{"formula": "Co₄IrSi₁₀", "sg": "C2/m, #12", "xc": "r2SCAN meta-GGA", "ΔEf [eV atom⁻¹]": -0.43}
{"formula": "Hf4Zr3N7", "sg": "R-3m", "xc": "rev-vdW-DF2", "remark": "doubtful: it includes the strain energy of another functional's geometry", "ΔEf [eV atom⁻¹]": -2.05}